Simulation summary

BaAg2VS4 (I222), (001) surface plane, Ag-terminated, with 2 S beneath by r²SCAN → surface energy per unit area 0.3 J/m2
chalcopyrite ZnSnN2 (I-42d), Sn vacancy, in equilibrium with the phases into which the crystal would decompose by r²SCAN with HSE06 band edges (remark: further charges may be stable) → charge-state +2 formation energy (EF at the VB maximum) 3.21 eV, charge-state +1 formation energy (EF at the VB maximum) 4.35 eV